{"formula": "CoNi2Cu", "sg": "P4mm", "case": "(110) surface, 7.1 Å film", "xc": "PET-OMat-S (machine-learned potential)", "surface energy σ [J/m^2]": 2.3}
{"formula": "ε-Cu3Sn", "sg": "Pmmn, No. 59", "case": "(100) surface, thickness t = 8.5 Å", "xc": "LDA (VWN)", "remark": "doubtful: it includes the strain energy of another functional's geometry", "surface energy σ [J/m^2]": 1.3}
{"formula": "AgCdSb", "sg": "F-43m, No. 216", "case": "(110) surface, thickness t = 6.9 Å", "xc": "PBEsol", "surface energy σ [J/m^2]": 0.6}
{"formula": "SrZn2N2", "sg": "P-3m1, No. 164", "case": "(11-20) surface, thickness t = 7.1 Å", "xc": "LDA", "remark": "doubtful: it includes the strain energy of another functional's geometry", "surface energy σ [J/m^2]": 1.3}
{"formula": "Al2PAs", "sg": "Cm", "case": "(010) surface, 9.9 Å film", "xc": "SevenNet-0 (machine-learned potential)", "surface energy σ [J/m^2]": 0.7}
{"formula": "HfSnS4", "sg": "Imma, No. 74", "case": "(110) surface, thickness t = 5.1 Å", "xc": "PET-OMAD-S (machine-learned potential)", "surface energy σ [J/m^2]": 0.4}
{"formula": "Ga5P2As2Sb", "sg": "R3m, No. 160", "case": "(11-20) surface, thickness t = 8.1 Å", "xc": "MACE-MPA-0 (machine-learned potential)", "surface energy σ [J/m^2]": 0.5}
{"formula": "rhenium (Re)", "sg": "P63/mmc, No. 194", "case": "(10-11) surface, thickness t = 8.7 Å", "xc": "PBE", "surface energy σ [J/m^2]": 3.2}
{"formula": "LaNiSi", "sg": "I41md", "case": "(110) surface, 7.3 Å film", "xc": "LDA", "surface energy σ [J/m^2]": 1.4}
{"formula": "WTiN2", "sg": "P-3m1, No. 164", "case": "(11-20) surface, thickness t = 8.6 Å", "xc": "RPBE", "remark": "doubtful: it includes the strain energy of another functional's geometry", "surface energy σ [J/m^2]": 2.2}
{"formula": "TiNiGeSi", "sg": "Pmn21, No. 31", "case": "(100) surface, thickness t = 5.8 Å", "xc": "BLYP", "remark": "doubtful: it includes the strain energy of another functional's geometry", "surface energy σ [J/m^2]": 0.7}
{"formula": "Ru2Rh", "sg": "C2/c", "case": "(001) surface, 8.5 Å film", "xc": "PET-MAD-S 1.6 (machine-learned potential)", "surface energy σ [J/m^2]": 2.7}
{"formula": "CaCd2As2", "sg": "P-3m1, No. 164", "case": "(11-20) surface, thickness t = 6.7 Å", "xc": "PET-OMAD-S+D3(BJ) (machine-learned potential)", "surface energy σ [J/m^2]": 1.1}
{"formula": "NiCu", "sg": "P-6m2, No. 187", "case": "(11-20) surface, thickness t = 7.4 Å", "xc": "PBE", "remark": "doubtful: it includes the strain energy of another functional's geometry", "surface energy σ [J/m^2]": 2.0}
{"formula": "LaBO3", "sg": "Pnma", "case": "(010) surface, 10.2 Å film", "xc": "SevenNet-l3i5 (machine-learned potential)", "surface energy σ [J/m^2]": 1.1}
{"formula": "W5Mo2", "sg": "C2/m", "case": "(001) surface, 10.5 Å film", "xc": "optB88-vdW", "remark": "doubtful: it includes the strain energy of another functional's geometry", "surface energy σ [J/m^2]": 3.6}
{"formula": "L12 LaPb3", "case": "(111) surface, thickness t = 11.5 Å", "xc": "WC", "remark": "doubtful: it includes the strain energy of another functional's geometry", "surface energy σ [J/m^2]": 0.6}
{"formula": "MgCd2Zn3O6", "sg": "P31m, No. 157", "case": "(10-10) surface, thickness t = 10.2 Å", "xc": "PBE", "surface energy σ [J/m^2]": 0.7}
{"formula": "SrAl2Si2", "sg": "P-3m1, No. 164", "case": "(11-20) surface, thickness t = 12.5 Å", "xc": "PBEsol", "surface energy σ [J/m^2]": 0.9}
{"formula": "Co2Ag", "sg": "I4/mmm, No. 139", "case": "(110) surface, thickness t = 3.8 Å", "xc": "EAM (force field)", "surface energy σ [J/m^2]": 1.5}
{"formula": "BeZn2S2Te", "sg": "Imm2, No. 44", "case": "(010) surface, thickness t = 5.9 Å", "xc": "PET-OMat-S (machine-learned potential)", "surface energy σ [J/m^2]": 0.4}
{"formula": "beta-potassium bismuth sulfide", "case": "(11-20) surface, thickness t = 6.1 Å", "xc": "RPBE", "remark": "doubtful: it includes the strain energy of another functional's geometry", "surface energy σ [J/m^2]": 0.4}
{"formula": "LaCu2", "sg": "P6/mmm, No. 191", "case": "(11-20) surface, thickness t = 8.6 Å", "xc": "PBEsol", "surface energy σ [J/m^2]": 1.3}
{"formula": "HfO2", "sg": "Pca21", "case": "(010) surface, 5.0 Å film", "xc": "PBEsol", "surface energy σ [J/m^2]": 1.8}